DFT results

WC gives LaYSn2Sb2O12 [P31m] (remark: doubtful: it includes the strain energy of another functional's geometry) a ΔH_mix relative to LaSnSbO6 (P-31m) and YSnSbO6 (P-31m) of -0.589 meV per atom.